DFT results

BEEF-vdW on rescaled rev-vdW-DF2 geometries gives migration of the H atom from a deeper site toward the Si-terminated (10-12) surface of TaSi2 (9.8 H/nm² adlayer (10 per cell), initial state: weakest-bound atom at its most stable site up to 2.15 Å deep, final state: at its most stable surface site, others adsorbed throughout) (remark: not checked against measurements; metastable, as a structure with another adatom moved lies lower) an overall barrier (without zero-point energy) of 0.21 eV.
r2SCAN predicts that interstitial B near the Si4O5N2/Si(001) interface (0.5 Å into the amorphous Si4O5N2 from interface 2, bonded to 1 O + 2 Si at charge +1, bonded to 1 N + 1 O + 1 Si at charge -1, Fermi level at the VBM of Si, against α-rhombohedral B) (remark: one site in one model; includes a wider rearrangement of the stack; not checked against measurements) has a formation energy (charge -1) of 3.28 eV.
r2SCAN+rVV10 on r2SCAN geometries gives cleavage through a sheet of interstitial H in the (100) plane of Ir in Fm-3m (13.54 H per nm² or 1 per primitive cell of the plane, neutral cell, cut between atomic planes 1.92 Å apart) a change in the relaxed work of separation per H atom (its segregation energy from the crystal to the new surface, negative if it embrittles) of -1.93 eV and a relative change in the relaxed work of separation (from the pure crystal's) of -57.6 %.
LC-ωPBE-D3(BJ)/SMD//B3LYP-D4 gives NH2O⁻ attack on the Si–H bond of Si(OH)-H at an edge site of a 10-atom Si cage cluster terminated with H as on Si(100), in aqueous solution (associative pathway, 3 additional explicit waters, etchant concentration 1 mol/L) (remark: this method missed its lab check) a Gibbs energy barrier at 25 °C (largest rise from the reactants or any minimum reached first) of 52.4 kJ/mol and a log10 of the Eyring rate per bond in s⁻¹ (25 °C, 1 mol/L of etchant) of 3.6.
PBEsol on rescaled r2SCAN geometries predicts that the Si_Ru-N_i pair in Ru (ruthenium) in P63/mmc, no. 194 (cell with 96 lattice sites, defect–defect distance 3.39 Å, 3 bridging host atoms, N 6-fold coordinated to Ru) (remark: not checked against measurements; the interaction reaches far, so further shells and periodic images may matter) has a binding energy (positive if they attract) of 0.136 eV.
r2SCAN ΔSCF on r2SCAN+rVV10 geometries predicts that an S atom (bonded to 2 H, and to Ti of the surface; donating 2 H bonds to O) of intact adsorbed H2S on clean anatase TiO2(101) (coverage = 0.86/nm2) (remark: not checked against measurements) has a core-level S 2p3/2 binding-energy shift (relative to S bonded to 2 H in gaseous H2S) of -0.92 eV, an initial-state part of the S 2p3/2 shift (relative to S bonded to 2 H in gaseous H2S) of 1.00 eV and a final-state (screening) part of the S 2p3/2 shift (relative to S bonded to 2 H in gaseous H2S) of -1.92 eV.
RPBE on r2SCAN+rVV10 geometries gives a shorted capacitor of tetragonal (P42/nmc) HfO2 (100) between RuAl(110) electrodes (8 cation planes thick, clamped to the polar phase's lattice, pseudocubic indices, fourfold axis in the plane along the polar phase's long axis, CsCl-type RuAl strained to fit the film, abrupt single-domain model) (remark: not checked against measurements; the film's middle turned polar) an energy relative to the same capacitor with a polar film of 36 meV per formula unit.
transition-state theory with Eckart tunneling on PW6B95-D3(BJ)//ωB97X-D3(BJ) gives the gas-phase reaction Mo(MeCp)(CO)(NO) + Si(OH)(OSiH3)3 → MoH(OSi(OSiH3)3)(MeCp)(CO)(NO) (second reactant: a molecular model of a lone silanol; surface modeled: silica) (remark: not checked against measurements; overstated, as the saddle lies below the reactants) a log10 of the rate constant in cm³ molecule⁻¹ s⁻¹ (100 °C, high-pressure limit) of -13.1, a log10 of the rate constant in cm³ molecule⁻¹ s⁻¹ (200 °C, high-pressure limit) of -14.1, a log10 of the rate constant in cm³ molecule⁻¹ s⁻¹ (300 °C, high-pressure limit) of -14.7 and a log10 of the rate constant in cm³ molecule⁻¹ s⁻¹ (400 °C, high-pressure limit) of -15.1.
PBEsol on HSE06 geometries gives Zn on Ga's site next to Zn on Ga's site in wurtzite GaN in P63mc (charge -1, spin 1/2, about Cs symmetry, nucleus: Zn with 4 N at 1.99 to 2.06 Å, part of the defect, 2.06 Å from the atom with the most spin, mean of 2 alike) a quadrupole coupling eQVzz/h of ⁶⁷Zn of 18.1 MHz and a net spin on the atom (in its Voronoi cell) of 0.042 electrons.
HSE06 on r2SCAN+rVV10 geometries predicts that antipolar orthorhombic (Pbca) ZrO2 co-doped with 6.25 cat.% Sr and 12.5 cat.% Ta (fully relaxed, single Zr26Ta4Sr2O64 SQS) (remark: not checked against measurements) has an energy relative to the polar Pca21 phase of -1.1 meV per formula unit.
HSE06 predicts that Mn at an interstitial site in diamond-cubic germanium (at the measured lattice, charge +2, spin 5/2, about Td symmetry, nucleus: Ge with 4 Ge at 2.45 to 2.53 Å and 1 Mn at 2.88 Å, 2.88 Å from the atom with the most spin, mean of 6 alike) (remark: the isotropic part lacks core polarization) has an isotropic ⁷³Ge hyperfine coupling a of -2.37 MHz and an axial ⁷³Ge hyperfine coupling b (A∥ = a + 2b) of -0.43 MHz.
LAK on r2SCAN geometries gives an In atom (bonded to 6 O; 3.00 Å from the defect) at an O vacancy holding one H (charge -1; as H on metal; the missing O was bonded to 1 In and 2 Ga; nearest metals Ga at 1.6 Å, Ga at 1.6 Å, In at 2.3 Å, In at 3.4 Å and Ga at 3.6 Å) in amorphous InGaO_x (In/Ga = 1/1) (remark: such values missed their lab check, which had only other elements; a learned potential made the glass; metals trap two of the electrons, and in HSE06 such forms are almost never as stable as charge +1) a quadrupole coupling C_Q of ¹¹⁵In of -234 MHz.
r2SCAN+rVV10 predicts that a gain peak (mostly the antisymmetric C-H stretch of CH3 bonded to N; the lower in wavenumber of 2 such) in the infrared difference spectrum (after less before, reacting groups only, field normal to the surface, 20 cm-1 line width) of the step SiMe3(NMe2) → SiMe3* + NMe2* on bare hexagonal-structure La2O3(0001) slab (lateral cell size 1.2 nm²) (remark: such values missed their lab check in r2SCAN+rVV10; the product may have lower forms) has a harmonic wavenumber of 2953 cm-1.
HSE06-D3(BJ)//r2SCAN+rVV10 gives the etch step PF3(g) → F (on 2 Mg) + PF2 (on 2 Mg and 1 O), with the surface's Mg-O parted (PF3 breaking its P-F bond) on bare MgO(100) slab (periodic slab with a lateral area of 1.41 nm²) (remark: the product is barely a minimum) a calculated gap of the thin slab with its surface states (with the products adsorbed) of 4.81 eV.
B3LYP-D4/C-PCM predicts that the first intermediate (INT1) of the OH⁻-induced Si-Si bond cleavage in Si(OH)3-SiH2SiH3 (silicon cluster model) in water (3 further explicit waters, etchant at 1 mol/L, associative path; at this point: adduct) has a Si-Si distance (bond to the leaving group) of 2.368 Å.
rev-vdW-DF2//r2SCAN+rVV10 gives initially bare Si(111)-(2×2) adatom–rest-atom surface after adsorption of 5.9 HBr per nm² (lateral cell area of 1.53 nm²) (remark: a rebuilt layer, which a real surface needn't reach; r2SCAN+rVV10 missed its lab check on level shifts) a shift of the vacuum level from the unmodified surface (against the potential deep in the slab) of 0.45 eV.